Simulation summary

DFT (LDA) gives V_S× (site 3 of 4) in Ge2SSe (Cm) (calculated in a cell of 48 atoms) a calculated energy gap between occupied and unoccupied states of 0.000 eV.
HSEsol predicts that Ni substituting for Cu in Sr2CuCrO3S (P4/nmm) (25% Ni) has a total spin moment ms of the cell of 13 Bohr magnetons and a maximum atom-resolved spin moment of 2.482 Bohr magnetons.
DFT (LDA) predicts that CrTaF6 (P4/mmm) has a DOS within ~0.4 eV of EF of 0.500 states/eV per atom, a spin polarization near the Fermi level of 7.76 % and a maximum atom-resolved spin moment of 3.214 Bohr magnetons.
HISS gives V_Co× in Ta4IrCo (P4/mcc) (calculated in a cell of 24 atoms) a DOS within ~0.4 eV of EF of 0.692 states/eV per atom.
DFT (r2SCAN) gives the LaNi2Al5(010) surface (Immm) (14.0 Å thick) an average nearest-neighbor distance of 2.467 angstrom, a film thickness (nucleus to nucleus) of 12.99 angstrom and a shortest interatomic distance of 2.265 angstrom.
DFT (r2SCAN) predicts that V_S× (4-fold site) in In3S4 (P-1) (calculated in a cell of 35 atoms) has a DOS within ~0.4 eV of EF of 0.148 states/eV per atom.
DFT (r2SCAN) predicts that the Fe5Pt2PdNi2(110) surface (Pmmm) (6.4 Å thick) (remark: doubtful: it includes the strain energy of another functional's geometry) has a surface energy γ of 1.95 J/m2.
DFT (r2SCAN) predicts that H_i× in CaNi4Al8 (C2/m) (calculated in a cell of 26 atoms) has a maximum displacement of a host atom from its unrelaxed position of 0.066 angstrom.